Calculated properties

formula	symmetry	theory	result
C17H14O3S	P-1	r2SCAN+rVV10	n-type DOS effective mass 6.4 m_e; N$_{C}$ (300 K) 4.1e+20 cm⁻³; CB1–CB2 separation 0.04 eV; effective hole mass 3.6 m_e; m$_{dh}$* 3.2 m_e; effective DOS N$_{v}$ (T = 300 K) 1.4e+20 cm⁻³
monoclinic BaNpP$_{2}$O$_{8}$	No. 15	DFT (r2SCAN)	n-type DOS effective mass 27 m_e; N$_{C}$ (300 K) 3.5e+21 cm⁻³; energy distance to the next-lowest conduction band with the same spin orientation 0.28 eV; effective hole mass 35 m_e; m$_{dh}$* 20 m_e; effective DOS N$_{v}$ (T = 300 K) 2.2e+21 cm⁻³
orthorhombic Rb$_{3}$EuB$_{2}$O$_{6}$	No. 58	DFT (r2SCAN)	n-type DOS effective mass 4.1 m_e; N$_{C}$ (300 K) 2.1e+20 cm⁻³; energy distance to the next-lowest conduction band with the same spin orientation 0.00 eV; spin splitting between the conduction band edges 3.28 eV; effective hole mass 2.6 m_e; m$_{dh}$* 2.9 m_e
C24H40N2Si2	P-1	r2SCAN+rVV10	n-type DOS effective mass 6.6 m_e; N$_{C}$ (300 K) 4.3e+20 cm⁻³; CB1–CB2 separation 0.48 eV; effective hole mass 5.6 m_e; m$_{dh}$* 9.9 m_e; effective DOS N$_{v}$ (T = 300 K) 7.8e+20 cm⁻³
tetragonal Ni$_{2}$WC$_{8}$N$_{8}$	No. 140	DFT (r2SCAN)	n-type DOS effective mass 2.4 m_e; N$_{C}$ (300 K) 9.6e+19 cm⁻³; CB1–CB2 separation 0.06 eV; effective hole mass 1.8 m_e; m$_{dh}$* 1.7 m_e; effective DOS N$_{v}$ (T = 300 K) 5.4e+19 cm⁻³
Li2BaAsH	Cmcm	DFT (r2SCAN)	n-type DOS effective mass 0.49 m_e; N$_{C}$ (300 K) 8.6e+18 cm⁻³; CB1–CB2 separation 0.34 eV; effective hole mass 0.44 m_e; m$_{dh}$* 0.74 m_e; effective DOS N$_{v}$ (T = 300 K) 1.6e+19 cm⁻³
LiAgGeO3	Pnma	DFT (r2SCAN)	n-type DOS effective mass 0.43 m_e; N$_{C}$ (300 K) 7e+18 cm⁻³; CB1–CB2 separation 0.77 eV; effective hole mass 1.7 m_e; m$_{dh}$* 5.9 m_e; effective DOS N$_{v}$ (T = 300 K) 3.6e+20 cm⁻³
orthorhombic TcK$_{2}$OCl$_{5}$	No. 62	r2SCAN+rVV10	n-type DOS effective mass 8.0 m_e; N$_{C}$ (300 K) 5.7e+20 cm⁻³; CB1–CB2 separation 0.00 eV; effective hole mass 8.7 m_e; m$_{dh}$* 9.7 m_e; effective DOS N$_{v}$ (T = 300 K) 7.6e+20 cm⁻³
C18H17ClFNOS	P21	r2SCAN+rVV10	n-type DOS effective mass 6.3 m_e; N$_{C}$ (300 K) 4e+20 cm⁻³; CB1–CB2 separation 0.00 eV; effective hole mass 14 m_e; m$_{dh}$* 7.7 m_e; effective DOS N$_{v}$ (T = 300 K) 5.4e+20 cm⁻³
orthorhombic Cd$_{3}$MgCsAs$_{3}$	No. 25	r2SCAN+rVV10	n-type DOS effective mass 0.14 m_e; N$_{C}$ (300 K) 1.3e+18 cm⁻³; CB1–CB2 separation 0.18 eV; effective hole mass 0.96 m_e; m$_{dh}$* 1.3 m_e; effective DOS N$_{v}$ (T = 300 K) 3.8e+19 cm⁻³
tetragonal La$_{5}$KS$_{8}$	No. 82	DFT (r2SCAN)	n-type DOS effective mass 0.88 m_e; N$_{C}$ (300 K) 2.1e+19 cm⁻³; CB1–CB2 separation 0.13 eV; effective hole mass 1.4 m_e; m$_{dh}$* 4.2 m_e; effective DOS N$_{v}$ (T = 300 K) 2.2e+20 cm⁻³
monoclinic Sr$_{3}$P$_{14}$	No. 14	DFT (r2SCAN)	n-type DOS effective mass 3.9 m_e; N$_{C}$ (300 K) 2e+20 cm⁻³; CB1–CB2 separation 0.00 eV; effective hole mass 2.4 m_e; m$_{dh}$* 4.8 m_e; effective DOS N$_{v}$ (T = 300 K) 2.6e+20 cm⁻³
SrSnF6	R-3	DFT (r2SCAN)	n-type DOS effective mass 0.62 m_e; N$_{C}$ (300 K) 1.2e+19 cm⁻³; CB1–CB2 separation 4.92 eV; effective hole mass 21 m_e; m$_{dh}$* 43 m_e; effective DOS N$_{v}$ (T = 300 K) 7.1e+21 cm⁻³
Rb4CaPu3O12	Im-3m	DFT (r2SCAN)	n-type DOS effective mass 11 m_e; N$_{C}$ (300 K) 8.6e+20 cm⁻³; energy distance to the next-lowest conduction band with the same spin orientation 0.00 eV; spin splitting between the conduction band edges 1.10 eV; effective hole mass 1.3 m_e; m$_{dh}$* 1.2 m_e
BaYON	Pca21	DFT (r2SCAN)	n-type DOS effective mass 0.42 m_e; N$_{C}$ (300 K) 6.9e+18 cm⁻³; CB1–CB2 separation 0.20 eV; effective hole mass 1.8 m_e; m$_{dh}$* 4.3 m_e; effective DOS N$_{v}$ (T = 300 K) 2.2e+20 cm⁻³
cubic NpRa$_{2}$NaO$_{6}$	No. 225	DFT (r2SCAN)	n-type DOS effective mass 39 m_e; N$_{C}$ (300 K) 6e+21 cm⁻³; CB1–CB2 separation 1.03 eV; effective hole mass 4.9 m_e; m$_{dh}$* 20 m_e; effective DOS N$_{v}$ (T = 300 K) 2.2e+21 cm⁻³
rhombohedral CdHgS$_{2}$	No. 160	r2SCAN+rVV10	n-type DOS effective mass 0.070 m_e; N$_{C}$ (300 K) 4.6e+17 cm⁻³; CB1–CB2 separation 2.10 eV; effective hole mass 0.76 m_e; m$_{dh}$* 1.6 m_e; effective DOS N$_{v}$ (T = 300 K) 5e+19 cm⁻³
cubic RhSbTe	No. 198	DFT (r2SCAN)	n-type DOS effective mass 4.0 m_e; N$_{C}$ (300 K) 2e+20 cm⁻³; CB1–CB2 separation 0.00 eV; effective hole mass 0.30 m_e; m$_{dh}$* 1.6 m_e; effective DOS N$_{v}$ (T = 300 K) 5.1e+19 cm⁻³
monoclinic SmLaK$_{2}$Se$_{4}$	No. 10	r2SCAN+rVV10	n-type DOS effective mass 0.87 m_e; N$_{C}$ (300 K) 2e+19 cm⁻³; CB1–CB2 separation 0.05 eV; effective hole mass 0.92 m_e; m$_{dh}$* 1.5 m_e; effective DOS N$_{v}$ (T = 300 K) 4.5e+19 cm⁻³
orthorhombic Sn$_{2}$ZnO$_{5}$	No. 63	DFT (r2SCAN)	n-type DOS effective mass 0.25 m_e; N$_{C}$ (300 K) 3.1e+18 cm⁻³; CB1–CB2 separation 2.24 eV; effective hole mass 1.3 m_e; m$_{dh}$* 5.6 m_e; effective DOS N$_{v}$ (T = 300 K) 3.3e+20 cm⁻³
CrAlMnO$_{4}$ spinel	No. 74	r2SCAN+U	n-type DOS effective mass 0.68 m_e; N$_{C}$ (300 K) 1.4e+19 cm⁻³; energy distance to the next-lowest conduction band with the same spin orientation 0.28 eV; spin splitting between the conduction band edges 0.48 eV; effective hole mass 1.4 m_e; m$_{dh}$* 1.3 m_e
monoclinic BeRb$_{2}$O$_{2}$	No. 12	DFT (r2SCAN)	n-type DOS effective mass 0.46 m_e; N$_{C}$ (300 K) 7.9e+18 cm⁻³; CB1–CB2 separation 2.65 eV; effective hole mass 8.9 m_e; m$_{dh}$* 10 m_e; effective DOS N$_{v}$ (T = 300 K) 8.4e+20 cm⁻³
orthorhombic NiNa$_{3}$H$_{5}$	No. 63	DFT (r2SCAN)	n-type DOS effective mass 0.59 m_e; N$_{C}$ (300 K) 1.1e+19 cm⁻³; CB1–CB2 separation 1.31 eV; effective hole mass 2.3 m_e; m$_{dh}$* 3.1 m_e; effective DOS N$_{v}$ (T = 300 K) 1.4e+20 cm⁻³
trigonal InBaAs	No. 156	r2SCAN+rVV10	n-type DOS effective mass 1.2 m_e; N$_{C}$ (300 K) 3.4e+19 cm⁻³; CB1–CB2 separation 0.52 eV; effective hole mass 0.35 m_e; m$_{dh}$* 1.3 m_e; effective DOS N$_{v}$ (T = 300 K) 3.6e+19 cm⁻³
monoclinic C$_{5}$H$_{5}$Cl$_{2}$CuNO	No. 14	r2SCAN+rVV10	n-type DOS effective mass 13 m_e; N$_{C}$ (300 K) 1.2e+21 cm⁻³; energy distance to the next-lowest conduction band with the same spin orientation 0.00 eV; effective hole mass 33 m_e; m$_{dh}$* 15 m_e; effective DOS N$_{v}$ (T = 300 K) 1.5e+21 cm⁻³
orthorhombic ErSeO$_{3}$Cl	No. 62	DFT (r2SCAN)	n-type DOS effective mass 12 m_e; N$_{C}$ (300 K) 1e+21 cm⁻³; CB1–CB2 separation 0.00 eV; effective hole mass 3.7 m_e; m$_{dh}$* 7.0 m_e; effective DOS N$_{v}$ (T = 300 K) 4.7e+20 cm⁻³
BaW2TeO9	P21	DFT (r2SCAN)	n-type DOS effective mass 7.1 m_e; N$_{C}$ (300 K) 4.8e+20 cm⁻³; CB1–CB2 separation 0.00 eV; effective hole mass 5.6 m_e; m$_{dh}$* 6.6 m_e; effective DOS N$_{v}$ (T = 300 K) 4.3e+20 cm⁻³
monoclinic Ga$_{2}$PbBr$_{8}$	No. 12	r2SCAN+rVV10	n-type DOS effective mass 1.5 m_e; N$_{C}$ (300 K) 4.7e+19 cm⁻³; CB1–CB2 separation 0.34 eV; effective hole mass 3.5 m_e; m$_{dh}$* 7.7 m_e; effective DOS N$_{v}$ (T = 300 K) 5.4e+20 cm⁻³
monoclinic Zn$_{2}$P$_{2}$O$_{7}$	No. 5	DFT (r2SCAN)	n-type DOS effective mass 0.53 m_e; N$_{C}$ (300 K) 9.8e+18 cm⁻³; CB1–CB2 separation 3.07 eV; effective hole mass 3.9 m_e; m$_{dh}$* 8.0 m_e; effective DOS N$_{v}$ (T = 300 K) 5.7e+20 cm⁻³
tetragonal In$_{2}$Ra$_{3}$O$_{6}$	No. 139	DFT (r2SCAN)	n-type DOS effective mass 0.30 m_e; N$_{C}$ (300 K) 4.2e+18 cm⁻³; CB1–CB2 separation 1.41 eV; effective hole mass 1.2 m_e; m$_{dh}$* 2.7 m_e; effective DOS N$_{v}$ (T = 300 K) 1.1e+20 cm⁻³
triclinic CuLiKBr$_{4}$	No. 2	r2SCAN+rVV10	n-type DOS effective mass 8.5 m_e; N$_{C}$ (300 K) 6.2e+20 cm⁻³; energy distance to the next-lowest conduction band with the same spin orientation 0.02 eV; effective hole mass 6.4 m_e; m$_{dh}$* 7.9 m_e; effective DOS N$_{v}$ (T = 300 K) 5.6e+20 cm⁻³
trigonal NpLiRbCl$_{6}$	No. 163	r2SCAN+rVV10	n-type DOS effective mass 20 m_e; N$_{C}$ (300 K) 2.3e+21 cm⁻³; energy distance to the next-lowest conduction band with the same spin orientation 0.00 eV; spin splitting between the conduction band edges 0.49 eV; m$_{dh}$* 23 m_e; effective DOS N$_{v}$ (T = 300 K) 2.7e+21 cm⁻³